{"compound": "tetragonal Ta4NiCo", "space_group": "No. 97", "system": "+1.5% strain along the [001] axis, no transverse cell relaxation", "method": "LDA", "average DOS within approximately ±0.2 eV of the Fermi level [states/eV per atom]": 0.944, "energy relative to the unstrained structure [meV atom⁻¹]": 4.137, "uniaxial stress (tension positive) [GPa]": 6.004}
{"compound": "tetragonal Nb2TaRh", "space_group": "No. 123", "method": "MS1", "average DOS within approximately ±0.2 eV of the Fermi level [states/eV per atom]": 0.866, "average vF [10⁵ m/s]": 3.750}
{"compound": "trigonal LaYCu2Ge2", "space_group": "No. 164", "method": "optB86b-vdW", "average DOS within approximately ±0.2 eV of the Fermi level [states/eV per atom]": 0.327}
{"compound": "cubic Ti3AlC", "space_group": "No. 221", "system": "+0.75% [110] uniaxial strain", "method": "GGA-PBEsol", "average DOS within approximately ±0.2 eV of the Fermi level [states/eV per atom]": 0.584, "energy relative to the unstrained structure [meV atom⁻¹]": 0.599, "uniaxial stress (tension positive) [GPa]": 1.803}
{"compound": "CaYCu2Ge2", "space_group": "P-3m1", "method": "HSEsol", "average DOS within approximately ±0.2 eV of the Fermi level [states/eV per atom]": 0.382, "G_Hill [GPa]": 50.10, "Hill-averaged Young's modulus [GPa]": 122.8, "C11 [GPa]": 180.6, "C12 [GPa]": 33.92, "C13 [GPa]": 50.78}
{"compound": "trigonal ZrPtSe2Te2", "space_group": "No. 156", "system": "+1.5% [11-20] uniaxial strain", "method": "HSE06+D3(BJ)", "average DOS within approximately ±0.2 eV of the Fermi level [states/eV per atom]": 0.162, "energy relative to the unstrained structure [meV atom⁻¹]": 1.846, "uniaxial stress (tension positive) [GPa]": 1.650}
{"compound": "tetragonal Rh2PdSb", "space_group": "No. 139", "method": "optB88-vdW", "average DOS within approximately ±0.2 eV of the Fermi level [states/eV per atom]": 0.977, "average vF [10⁵ m/s]": 3.183}
{"compound": "SiGe", "space_group": "R3", "method": "GFN1-xTB (tight binding)", "average DOS within approximately ±0.2 eV of the Fermi level [states/eV per atom]": 0.103}